Simulation summary

Q: What does MVS give for rhombohedral VMn2GaO6 [R3]?
A: The density of states within about 0.2 eV of the Fermi level is 0.334 states/eV per atom, the spin polarisation near the Fermi level is 100 % and the largest spin moment on one atom is 4.218 μB.

Q: What does hybrid DFT (HSE06) give for trigonal ordered YAs0.5Sb0.5 [P3m1] (under 1.5 GPa)?
A: The density of states within about 0.2 eV of the Fermi level is 0.111 states/eV per atom.

Q: What does LDA (VWN) give for cubic VTi2 [Fd-3m]?
A: The density of states within about 0.2 eV of the Fermi level is 2.754 states/eV per atom and the largest spin moment on one atom is 0.001 μB.

Task: estimate the rev-vdW-DF2 result for monoclinic W2ReSSe5 [Cm] (+3% (001) biaxial strain, out-of-plane dimension fixed).
Answer: density of states within about 0.2 eV of the Fermi level 0.534 states/eV per atom, energy relative to the unstrained cell 18.97 meV/atom and mean in-plane stress, positive in tension 4.730 GPa

Task: estimate the WC result for monoclinic AgCu3 [C2/m] ((001) in-plane biaxial strain of +2.4%).
Answer: density of states within about 0.2 eV of the Fermi level 0.314 states/eV per atom and mean Fermi velocity 9.766 10⁵ m/s

Q: What does r2SCAN+rVV10 give for Hf3S2Te4 [P3m1]?
A: The density of states within about 0.2 eV of the Fermi level is 0.150 states/eV per atom.

Task: estimate the DFT (r2SCAN) result for Mo3PtB4 [Pmmm].
Answer: density of states within about 0.2 eV of the Fermi level 0.459 states/eV per atom

Task: estimate the PBEsol+D3(BJ) result for Ba2MgCd4Al3 [P-4m2].
Answer: density of states within about 0.2 eV of the Fermi level 0.607 states/eV per atom

Task: estimate the DFT-LDA result for tetragonal Ag4Ga [I-42m].
Answer: density of states within about 0.2 eV of the Fermi level 0.426 states/eV per atom

Q: What does DFT (PBEsol) give for ZrPdHg2 [P4/mmm]?
A: The density of states within about 0.2 eV of the Fermi level is 0.922 states/eV per atom.

Task: estimate the DFT (PBEsol) result for Pd6CuAu [P2/m] (on the lattice of Ni6CuAu).
Answer: density of states within about 0.2 eV of the Fermi level 1.095 states/eV per atom

Task: estimate the hybrid DFT (HSE06) result for orthorhombic Mn2Fe2Pt3 [Imm2].
Answer: density of states within about 0.2 eV of the Fermi level 0.423 states/eV per atom, spin polarisation near the Fermi level -22.86 % and largest spin moment on one atom 3.814 μB

Task: estimate the DFT (PBEsol) result for monoclinic Al2Cr2C3 [C2/m].
Answer: density of states within about 0.2 eV of the Fermi level 0.487 states/eV per atom

Q: What does hybrid DFT (HSE06) give for cubic CuIr7 [Fm-3m] ((001) in-plane biaxial strain of -2%) (remark: doubtful: the average over energy may be far from the value at the Fermi level itself, and can even change the other way)?
A: The density of states within about 0.2 eV of the Fermi level is 0.689 states/eV per atom.

Task: estimate the DFT (PBEsol) result for tetragonal Mg2TiCd [P4/mmm].
Answer: density of states within about 0.2 eV of the Fermi level 0.964 states/eV per atom, mean Fermi velocity 3.045 10⁵ m/s, shear modulus (Hill average) 26.15 GPa, Young's modulus (Hill average) 69.81 GPa, elastic constant C11 81.19 GPa and elastic constant C12 76.87 GPa

Q: What does DFT (r2SCAN) give for orthorhombic Ba4Ni [Fdd2] ((001) in-plane biaxial strain of +2%)?
A: The density of states within about 0.2 eV of the Fermi level is 0.818 states/eV per atom, the energy relative to the unstrained cell is 2.134 meV/atom and the mean in-plane stress, positive in tension is 0.402 GPa.

Task: estimate the hybrid DFT (HSE06) result for tetragonal ZrHf2Al4 [I4/mmm] (cell parameters taken from ZrTa2Al4).
Answer: density of states within about 0.2 eV of the Fermi level 0.413 states/eV per atom

Task: estimate the TM result for hexagonal TiRh3 [P6_3/mmc].
Answer: density of states within about 0.2 eV of the Fermi level 0.838 states/eV per atom

Task: estimate the DFT (r2SCAN) result for monoclinic AuSn4InSb4 [P2] (-1.5% uniaxial strain parallel to [001]) (remark: doubtful).
Answer: density of states within about 0.2 eV of the Fermi level 0.464 states/eV per atom

Q: What does WC give for hexagonal Ti [P6/mmm] (-0.5% uniaxial strain parallel to [0001]) (remark: doubtful: the average over energy may be far from the value at the Fermi level itself, and can even change the other way)?
A: The density of states within about 0.2 eV of the Fermi level is 1.017 states/eV per atom.

Q: What does WC give for tetragonal MnFe5Tl4 [P4/mmm]?
A: The density of states within about 0.2 eV of the Fermi level is 1.025 states/eV per atom, the spin polarisation near the Fermi level is -43.64 % and the largest spin moment on one atom is 2.351 μB.

Task: estimate the hybrid DFT (HSE06) result for orthorhombic TiNi3 [Pmmn].
Answer: density of states within about 0.2 eV of the Fermi level 0.299 states/eV per atom, shear modulus (Hill average) 81.70 GPa, Young's modulus (Hill average) 216.7 GPa, Poisson's ratio (Hill average) 0.326, longitudinal speed of sound in a polycrystal 6.234 km/s and transverse speed of sound in a polycrystal 3.167 km/s

Q: What does DFT (PBEsol) give for orthorhombic FePtNi4 [Cmmm] ((100) in-plane biaxial strain of +4.5%)?
A: The density of states within about 0.2 eV of the Fermi level is 1.098 states/eV per atom, the spin polarisation near the Fermi level is -64.13 %, the largest spin moment on one atom is 2.916 μB, the energy relative to the unstrained cell is 32.90 meV/atom and the mean in-plane stress, positive in tension is 9.159 GPa.

Q: What does DFT (r2SCAN) give for trigonal TiSnTaS6 [P3m1] (-1% uniaxial strain parallel to [11-20])?
A: The density of states within about 0.2 eV of the Fermi level is 0.295 states/eV per atom.